* the Σ17 (334)[1-10] symmetric tilt grain boundary in bcc Mo: r2SCAN meta-GGA minimum Mo-Mo distance 2.43 Å
* B-Ta2O5 (C2/c), Cu on Ta's site: r2SCAN with HSE06 band edges (remark: a further charge may be stable; this method missed its lab check) lowest stable defect charge state -4 e
* the reactant complex of the gas-phase reaction HfCpCl3 + B(OH)(OSiH3)2 → Hf(OB(OSiH3)2)CpCl2 + HCl, singlet; second reactant: a molecular model of boron's hydroxyl; surface modeled: silica: PW6B95-D3(BJ)//ωB97X-D3(BJ) (remark: not checked against measurements) enthalpy change from the free reactants at 298 K -38.3 kJ mol⁻¹
* surface reaction CH<sub>3</sub>C(CH<sub>2</sub>)CH<sub>2</sub>* + O* ⟶ CH<sub>3</sub>C(CH)CH<sub>2</sub>* + OH* on the W(110) slab: RPBE//rev-vdW-DF2 (remark: not checked against measurements) energy change of the surface reaction, each species adsorbed on its own 0.80 eV
* fluorinated monoclinic HfO2(-111), with 18.3 F per nm², reaction Hf* + 4 F* + 2 Hhfac(g) → Hf vacancy + HfF2(hfac)2(g) + 2 HF(g) at a top Hf atom (originally bonded to already come out onto the surface, 6.3 Å from its site, and has 6 F), in a rebuilt form of the surface, 1.31 nm² cell: r2SCAN+rVV10 (remark: this method missed its lab check on which materials etch; the surface has many rebuilt forms, and lower ones may exist; the surface is metastable, as it has a lower form) overall energy of reaction per atom etched 2.33 eV
* Al_4/(2×2)-O/Ru(0001) (θ_O = 0.25 ML, O at hcp sites), before reaction with the surface: GGA-PBEsol (remark: the same calculation in r2SCAN+rVV10 missed its lab check; a larger cell may hold a lower, longer shape; rests on an intact structure that is metastable against reacting with the surface) energy of the heaped or upright form less the flat-lying form 1.09 eV
* the gas-phase reaction SnHEt3 → SnHEt2 + Et: a collision-limit estimate on r2SCAN-D4//PBE0-D3(BJ) (remark: not checked against measurements) log10(k∞,max/s⁻¹) at 200 °C -6.4, log10(k∞,max/s⁻¹) at 300 °C -1.7, log10(k∞,max/s⁻¹) at 400 °C 1.5
* germanium (P6<sub>3</sub>/mmc), shear displacement of 1/3[2-1-10] across the (0001) slip plane, slip between the widely spaced atomic planes (shuffle): HSE06 on r2SCAN geometries (remark: not checked against measurements; the cell has little or no gap) unstable stacking-fault energy, relaxed only along the normal 1608 mJ/m²
* the gas-phase dissociative ionization e⁻ + YCl2(SMe) → YCl(SMe) + Cl⁺ + 2 e⁻: r2SCAN-D4//ωB97X-D3(BJ) (remark: not checked against measurements) 0 K thermochemical threshold energy 18.41 eV
* amorphous InGaO_x (In/Ga = 1/5), Ga atom (bonded to 5 O; to 4 O without the defect; 3.89 Å from the defect) at an O vacancy holding one H (charge -1; as H on metal; the missing O was bonded to 3 Ga; nearest metals Ga at 2.1 Å, Ga at 2.2 Å, Ga at 2.3 Å, Ga at 3.1 Å and Ga at 3.7 Å): LAK on r2SCAN geometries (remark: such values missed their lab check; a learned potential made the glass; metals trap two of the electrons, and in HSE06 such forms are almost never as stable as charge +1; includes a lasting rearrangement of the glass) ⁷¹Ga quadrupolar coupling constant C_Q 24.2 MHz
* gas-phase reaction Ru(EtCp)Me(CO)2 + SiH4 → Ru(EtCp)H(CO)2 + SiH3Me: transition-state theory on ωB97M-V//PBE0-D3(BJ) (remark: not checked against measurements; oxidative addition wasn't searched) log10 of the pseudo-first-order rate coefficient (s⁻¹) at 200 °C under 100 Pa of the co-reactant -22.2, log10 of the pseudo-first-order rate coefficient (s⁻¹) at 300 °C under 100 Pa of the co-reactant -17.9, log10 of the pseudo-first-order rate coefficient (s⁻¹) at 400 °C under 100 Pa of the co-reactant -14.9
* NH<sub>2</sub>- and H-covered AlN(10-10), each outermost Al bearing one NH<sub>2</sub> and each outermost N one H, reaction N-H* + Sn(NMe2)4 → N-Sn(NMe2)3* + HNMe2 (first ligand exchange), in-plane supercell area 0.93 nm²: r2SCAN+rVV10 (remark: this method missed its lab check on barriers; a higher saddle may lie on the way; a lower path may exist; crowded by its periodic images) activation barrier from the adsorbed state 0.78 eV, transition state energy with respect to the isolated reactants -0.09 eV, activation energy of the reverse reaction starting from the adsorbed products 0.57 eV, overall energy barrier including desorption (largest rise from any state to a later one) 0.78 eV